With one-shot HSE06 on r²SCAN+rVV10 orbitals and geometries, we obtain for a free-standing (011) slab of monoclinic (P21/c) ZrO₂ with 8 cation layers (with 5 adsorbed H₂O per face in a 38 Å² surface unit cell) (remark: not checked against measurements; some molecules are loosely bound and turn easily; sensitive to the arrangement of H; the k-mesh can miss a band edge) an ionisation energy (mean of both faces) of 6.70 eV, an electron affinity E_vac − E_C (avg. of both sides) of 1.10 eV and a computed energy band gap (counting any surface states) of 5.60 eV.
Calculations on an unsupported 6-cation-layer HfO₂ (100) slab cleaved from the antipolar Pbca phase (Miller indices referred to a 10.0 × 5.2 × 5.0 Å cell, under -3% biaxial strain, clean surfaces) with HSE06 on r²SCAN+rVV10 geometries (remark: this method missed its lab check; it may have no barrier to the lower form; only metastable; the k-mesh can miss a band edge) yield an IE from the bulk valence band edge (two-face mean) of 9.02 eV.
With r²SCAN+rVV10, we obtain for a free-standing (001) film of 6 cation layers cut from polar orthorhombic (Pca21) Hf0.5Zr0.5O2 (polar axis c, Hf and Zr in alternate planes, 1×2 cell, with 2 × (OH⁻ added on the positive face and H⁺ added on the negative face), doped with 2 N for O and 1 O vacancy per 53 Å² cell, dopants in the outermost cation layer at the polarization's positive face) (remark: not checked against measurements; includes a lasting rearrangement of the host; sensitive to the arrangement of H; the k-mesh can miss a band edge) a surface ionization energy at the positive end of the polarization of 6.90 eV, an ionisation potential at the negatively polarised face of 5.57 eV, an electron affinity χ of the positively poled surface of 3.15 eV, an E_vac − E_CBM at the negative polar face of 1.82 eV and a computed energy band gap (counting any surface states) of 3.75 eV.